Q: What does r²SCAN give for orthorhombic Pd₂PtCd (space group Cmmm)?
A: The ΔHf is -0.29 eV per atom.

Task: estimate the r2SCAN+rVV10 result for orthorhombic Nd₃S₂Br₅ (space group Pnma).
Answer: electron mass parallel to the b-axis 1.2 m_0, effective electron mass in the c direction 2.6 m_0 and electron effective mass along the a axis 3.5 m_0

Task: estimate the r²SCAN result for the 193Ir Mössbauer effect in tetragonal MnIrPtAl (space group I-4m2).
Answer: δIS (Ir, rel. to Ir metal) -0.20 mm/s

Q: What does r2SCAN with spin–orbit coupling give for triclinic C₇H₁₀AgClN₂O₄ (space group P-1)?
A: The spin-orbit-induced spin splitting in the valence band is 0.00 meV, the linear spin-splitting coefficient for holes is 0.00 eV Å, the magnitude of the conduction-band spin splitting is 0.00 meV and the spin-splitting parameter α of the conduction band is 0.00 eV Å.

Task: estimate the r²SCAN result for tetragonal Ca₄Ga₂N (space group I4₁/amd) (remark: metallic, and in good metals electrons carry most of the heat).
Answer: ratio of bulk modulus to shear modulus 1.39, compressional wave velocity 5.47 km s⁻¹, speed of sound (transverse waves) 3.31 km s⁻¹, Debye sound velocity vD 3.66 km s⁻¹, ΘD 383 K and κL,min 0.83 W/(m·K)

Task: estimate the r²SCAN result for hexagonal La₆NiIn₂ (space group P-62m).
Answer: N(EF) 0.80 per eV per atom

Task: estimate the r²SCAN result for Ta3Nb4Mo (space group P4/mmm).
Answer: unscreened free-electron (Drude) plasma energy 7.71 eV, minimum Drude plasma frequency over polarization directions 6.98 eV, position of the lowest plasmon resonance 11.52 eV, plasmonic quality factor −ε1/ε2 at 633 nm 0.06, solar absorptance of an opaque sample 32 % and visible light transmittance of a 10 nm film 23 %

Task: estimate the r2SCAN+rVV10 result for hexagonal FrYPo₂ (space group P6₃/mmc).
Answer: calculated Eg (direct) 1.63 eV, calculated band-gap energy (incl. SOC) 0.62 eV and calculated minimum vertical band gap in the presence of SOC 0.87 eV

Task: estimate the r2SCAN+U result for CuFeTeO6 (space group P42nm).
Answer: elastic constant C11 252 GPa, elastic constant C12 165 GPa, elastic constant C13 138 GPa, elastic constant C33 406 GPa, elastic constant C44 106 GPa and elastic constant C66 174 GPa

Q: What does r²SCAN give for orthorhombic LaCu₂GeN (space group Cmcm)?
A: The La 5d projected DOS at the Fermi level (states/eV per La atom) is 0.16, the La 4f projected DOS at the Fermi level (states/eV per La atom) is 0.077, the Cu 3d projected DOS at the Fermi level (states/eV per Cu atom) is 0.20, the Ge 4s projected DOS at the Fermi level (states/eV per Ge atom) is 0.041, the Ge 4p projected DOS at the Fermi level (states/eV per Ge atom) is 0.67 and the N 2p projected DOS at the Fermi level (states/eV per N atom) is 0.25.

Q: What does r2SCAN+U+rVV10 give for monoclinic NaMg₂MnBr₈ (space group P2/m)?
A: The electron effective mass is 22.00 m_0.

Task: estimate the r²SCAN result for Rb3Ca2PaO6 (space group C2/m).
Answer: conduction-band effective mass along the [101] axis 8.0 m_0, electron mass parallel to the b-axis 15 m_0 and electron effective mass at 6° from [10−1] 30 m_0

Task: estimate the r²SCAN result for monoclinic Ta₂Nb₃Ru₂ (space group C2/m).
Answer: density of states at the Fermi level with spin-orbit coupling 0.51 per eV per atom and cohesion energy calculated with SO coupling 6.90 eV per atom

Task: estimate the r2SCAN+rVV10 result for CsRbAsP2 (space group Fmmm).
Answer: atomic volume 33.6 Å^3/atom

Task: estimate the r²SCAN result for Bi2W2O9 (space group Pbcn).
Answer: elastic constant C44 42.5 GPa, elastic constant C55 52.6 GPa and elastic constant C66 64.4 GPa

Task: estimate the r²SCAN result for monoclinic Fe₂Pt₆Au (space group C2/m).
Answer: density of states at the Fermi level with spin-orbit coupling 0.70 per eV per atom

Q: What does r²SCAN give for rhombohedral TiNb₃Fe₈ (space group R3m)?
A: The relative change in magnetic moment per unit volumetric strain, (dM/M)/(dV/V) is 1.27 and the hydrostatic bulk modulus is 167 GPa.

Task: estimate the r²SCAN result for monoclinic Ca₂Ni₂Si (space group C2/c).
Answer: Ca 3d projected DOS at the Fermi level (states/eV per Ca atom) 0.31, Ni 3d projected DOS at the Fermi level (states/eV per Ni atom) 0.41 and Si 3p projected DOS at the Fermi level (states/eV per Si atom) 0.62

Task: estimate the r2SCAN+rVV10 result for monoclinic Ba₄WN₄Cl₂ (space group P2₁/m).
Answer: VB1–VB2 splitting 0.00 eV

Task: estimate the r2SCAN+rVV10 shifted to the HSE06 gap result for triclinic C₆H₁₂N₂O₂S (space group P-1).
Answer: static index of refraction (electronic only) 1.72, electronic part of the relative permittivity (εel) 2.94, refractive index at a wavelength of 589 nm 1.74, long-wavelength Δn 0.177, refractive-index anisotropy at 589 nm 0.201 and Abbe value 36

Task: estimate the r²SCAN result for hexagonal AuTiS₂ (space group P6₃/mmc).
Answer: magnetization M 0.00 μB/atom

Task: estimate the r²SCAN result for cubic Mg₂Rh₆C (space group Fm-3m).
Answer: optical absorption per unit volume of a small spherical particle in water between 400 and 700 nm 18 μm²/μm³ and optical absorption per unit volume of a small spherical particle in water between 700 and 1350 nm 3.0 μm²/μm³

Q: What does r²SCAN give for trigonal Hf₆CO (space group P-31c)?
A: The Hf 5d projected DOS at the Fermi level (states/eV per Hf atom) is 0.26, the C 2p projected DOS at the Fermi level (states/eV per C atom) is 0.055 and the O 2p projected DOS at the Fermi level (states/eV per O atom) is 0.020.

Q: What does r2SCAN shifted to the HSE06 gap give for triclinic K(O₂)₄ (space group P1)?
A: The calculated blueshift of the absorption onset from the bandgap is 0.00 eV, the photon energy at which the direct absorption coefficient reaches 10 μm⁻¹ is 0.95 eV, the direct optical absorption coefficient α at λ = 589 nm is 0.27 per μm and the ideal solar cell efficiency for a 0.5 μm thick absorber with direct absorption only is 25.1 %.

Q: What does r2SCAN+rVV10 give for FrRuS2 (space group Immm)?
A: The calculated Eg (direct) is 0.24 eV and the calculated band-gap energy (incl. SOC) is 0.18 eV.

Q: What does r2SCAN+rVV10 give for triclinic C₁₃H₂₁NO₂ (space group P-1)?
A: The atomic volume is 8.1 Å^3/atom.

Task: estimate the r2SCAN+rVV10 result for C7H7CaNO6 (space group C2/c).
Answer: C 2p electron count per atom (filled states) 2.5, occupied C 2p band centre relative to the VBM -4.61 eV, O 2p electron count per atom (filled states) 4.9, occupied O 2p band centre relative to the VBM -2.43 eV, N 2p electron count per atom (filled states) 3.7 and occupied N 2p band centre relative to the VBM -3.35 eV

Q: What does r2SCAN+rVV10 give for monoclinic C₁₀H₂₄Br₂GeP₂ (space group C2/c)?
A: The electron effective mass is 4.10 m_0.

Q: What does r2SCAN+U+rVV10 give for CrO(PO4) (space group P-1)?
A: The spontaneous magnetization is 0.14 T.

Task: estimate the r²SCAN result for monoclinic Ag₅SeF₂ (space group Cm).
Answer: plasma energy 2.75 eV, root-mean-square Fermi velocity 4.97 ×10⁵ m/s, resistivity–mean free path product (ρλ) 34.0 ×10⁻¹⁶ Ω m², plasma frequency along the direction where it is lowest 1.97 eV, plasma frequency along the direction where it is highest 3.41 eV and ρλ along the most favorable axis 22.1 ×10⁻¹⁶ Ω m²

Q: What does r2SCAN+rVV10 give for SrLaPSe (space group R3m)?
A: The mh* (ab plane) is 1.0 m_0 and the c-axis hole effective mass is 0.98 m_0.

Task: estimate the r2SCAN+rVV10 result for monoclinic KNH₂SeO₃ (space group P2₁/c).
Answer: modulus of the nitrogen nuclear quadrupole coupling e²Qq/h 4.06 MHz, frequency of the uppermost N NQR line 3.80 MHz, Vzz(Se) -2.36 ×10²¹ V/m² and ηQ(Se) 0.29